First-principles data

α-cristobalite SiO2(101) with 2.4 OSiMe3 and 2.4 OH per nm², band of the symmetric C-H stretch of CH3 bonded to Si (3 modes per cell) at the reacting site before the step O-H* + HfCl4 → O-HfCl3* + HCl, 1.6 nm² cell
functional: r2SCAN+rVV10
remark: one of several forms of this termination
average length of the stretching bonds: 1.094 Å
Cartesian interatomic force constant along the bond: 30.1 eV/Å²